Computed values

According to DFT-r2SCAN, the (110) surface of YZrZn2 (space group Fm-3m) (7.2 Å film) has an electronic density of states near the Fermi level (within about 0.2 eV) of 1.009 states/eV per atom. According to DFT-r2SCAN, a (110) thin film of MgAuSb (about 11 Å thick, orientation given in the ordered crystal's axes, with cadmium in place of the outermost magnesium) has an electronic density of states near the Fermi level (within about 0.2 eV) of 0.213 states/eV per atom. At the HSEsol level, the (100) surface of Y3AsS2 (space group Immm) (7.9 Å film) shows an electronic density of states near the Fermi level (within about 0.2 eV) of 0.364 states/eV per atom. At the HSE12 level, monoclinic Cr3Rh4 (space group C2/m, #12) shows an electronic density of states near the Fermi level (within about 0.2 eV) of 0.632 states/eV per atom. According to DFT-HSE06, Bi2AsS (space group R-3m) has an electronic density of states near the Fermi level (within about 0.2 eV) of 0.447 states/eV per atom and an average Fermi velocity of 9.014 10⁵ m/s. According to DFT-PBEsol, a (010)-oriented orthorhombic Hf2TiN surface (space group Immm, #71) (thickness t = 6.1 Å) has an electronic density of states near the Fermi level (within about 0.2 eV) of 0.741 states/eV per atom. According to DFT-PBEsol, a (110)-oriented tetragonal BaLa2Zn3 surface (space group P4/mmm, #123) (thickness t = 8.0 Å) has an electronic density of states near the Fermi level (within about 0.2 eV) of 0.985 states/eV per atom. According to r2SCAN+SOC, a (0001)-oriented trigonal In2Te surface (space group P-3m1, #164) (thickness t = 22.1 Å) has an electronic density of states near the Fermi level (within about 0.2 eV) of 0.313 states/eV per atom.